First-principles data

When the reaction Ru(tmm)(CO)3 → Ru(tmm)(CO)2* + CO (Ru(tmm)(CO)3 = tricarbonyl(trimethylenemethane)ruthenium) at a full inhibitor layer of hexafluoroacetylacetone (enol) (bound by Hhfac + NH2* → C5HO2F6* + NH3; 1.7 per nm²), less one molecule per cell, on amorphous Si3N4 with 4.3 NH2 and 4.3 NH per nm² (1.16 nm² cell) is calculated with HSE06-D3(BJ)//r2SCAN+rVV10 (remark: not checked against measurements; its edge-sharing tetrahedra may be unusually reactive; one patch of a glass that a learned potential made; the slab has a lower form), the ΔE<sub>rxn</sub> (separated reactants → adsorbed products) is 0.36 eV and the reaction energy between isolated reactants and isolated products is 0.61 eV.